At the DFT-HSE06 level, the point defect V_In^{0} (site 1 of 3) in HgIn4Se3 (space group Pmn2_1, #31) (32-atom cell) shows a density of electronic states g(E) within roughly 0.4 eV on either side of the Fermi level of 0.192 states/eV per atom. At the BEEF-vdW level, a neutral Cu vacancy in Pd7Cu2 (space group P-31m) (27-atom cell) shows a density of electronic states g(E) within roughly 0.4 eV on either side of the Fermi level of 1.364 states/eV per atom. According to r2SCAN+SOC, In8Pd23Si (space group I-4m2, #119) has a density of electronic states g(E) within roughly 0.4 eV on either side of the Fermi level of 0.400 states/eV per atom. According to DFT-PBEsol, Hg substituting for Al in TiAl2 (space group I4/mmm) (1 in 18) has a density of electronic states g(E) within roughly 0.4 eV on either side of the Fermi level of 0.652 states/eV per atom.